DFT results

Calculations on YSc$_{2}$In$_{2}$N$_{5}$ (Cmcm, no. 63) with PBE yield an energy per atom referenced to the I4mm atomic arrangement of 3.952 meV per atom.
With r²SCANh, we obtain for Pb2ZrTiO6 (P4mm) (P4mm order with 33% unlike pairs) (remark: doubtful: it includes the strain energy of another functional's geometry) an energy per atom referenced to the I4mm atomic arrangement of 2.329 meV per atom.
Calculations on KLi$_{2}$AuO$_{2}$ (P1, no. 1) with HSE03 (remark: doubtful: it includes the strain energy of another functional's geometry) yield an energy per atom referenced to the I4mm atomic arrangement of 32.15 meV per atom.
With PBE, we obtain for YScInN$_{3}$ (Cmmm, no. 65) an energy per atom referenced to the I4mm atomic arrangement of 13.58 meV per atom.
Calculations on BaSrTi2O6 (P4/mmm) (P4/mmm order with 33% unlike pairs) with HSE03 (remark: doubtful: it includes the strain energy of another functional's geometry) yield an energy per atom referenced to the I4mm atomic arrangement of -2.854 meV per atom.
Calculations on Ce$_{2}$GaSb$_{4}$As (Cmmm, no. 65) with PBEsol yield an energy per atom referenced to the I4mm atomic arrangement of 1.003 meV per atom.
Calculations on Pb$_{2}$HfSnO$_{6}$ (P4mm, no. 99) (P4mm chemical order, 33% hetero-pairs) with MACE-MPA-0 (machine-learned potential) yield an energy per atom referenced to the I4mm atomic arrangement of 3.912 meV per atom.
With r2SCAN, we obtain for Pb$_{2}$ZrSnO$_{6}$ (P4mm, no. 99) (P4mm chemical order, 67% hetero-pairs) an energy per atom referenced to the I4mm atomic arrangement of 7.932 meV per atom.
With vdW-DF-cx, we obtain for SrYCoO4 (Cmcm) (Amm2 order with 78% unlike pairs) (remark: doubtful: it includes the strain energy of another functional's geometry) an energy per atom referenced to the I4mm atomic arrangement of 46.20 meV per atom.
With PBEsol, we obtain for La4BiSb (Cmmm) (remark: doubtful: it includes the strain energy of another functional's geometry) an energy per atom referenced to the I4mm atomic arrangement of 1.581 meV per atom.
With PBEsol, we obtain for SrLaCuO$_{4}$ (Cmmm, no. 65) an energy per atom referenced to the I4mm atomic arrangement of -0.379 meV per atom.
With PBE, we obtain for In$_{4}$SbBi$_{3}$ (Pmma, no. 51) (Pmma chemical order, 25% hetero-pairs) an energy per atom referenced to the I4mm atomic arrangement of -0.852 meV per atom.
Calculations on BaCaHf$_{2}$O$_{6}$ (P4mm, no. 99) (P4mm chemical order, 33% hetero-pairs) with r2SCAN (remark: doubtful: it includes the strain energy of another functional's geometry) yield an energy per atom referenced to the I4mm atomic arrangement of 7.253 meV per atom.